Calculated properties

calcium metasilicate [R-3c] by DFT (PBEsol) -> calculated band gap 3.58 eV